Simulation summary

| Crystal | Space group | System | Functional | Remark | Result |
|---|---|---|---|---|---|
| m-hafnia | - | hydrogen in an interstitial position next to titanium on the hafnium site, total magnetic moment 0 μB for q = +1 and 1 μB for q = 0, metastable configuration at q = +1 | DFT-HSE06 | the host also self-traps holes; such barriers missed their lab check, and real ones can be far lower | classical barrier for hole capture at charge state 0 (configuration-coordinate diagram) 1.47 eV; activation barrier for capture of a hole at charge 0, Marcus model 1.22 eV |
| 4H-silicon carbide | P6_3mc, #186 | phosphorus on the carbon site next to magnesium on the silicon site, on the quasi-cubic site of C and the quasi-cubic site of Si, net spin 3 μB at charge +2 and 2 μB at charge +1 | DD-r²SCAN | the spin is unsure; such barriers missed their lab check, and real ones can be far lower | classical barrier for hole capture at charge state +1 (configuration-coordinate diagram) 0.02 eV; activation barrier for capture of a hole at charge +1, Marcus model 0.02 eV |
| beta-silicon nitride | P6_3/m, #176 | germanium on the silicon site next to carbon on the silicon site, total magnetic moment 0 μB for q = -2 and 1 μB for q = -3, metastable configuration at q = -2 | DFT-r2SCAN | one charge is never the lowest (negative U); one vibration describes it poorly; such barriers missed their lab check, and real ones can be far lower | Eb,n (classical, CC diagram, q = -2 before capture) 0.81 eV |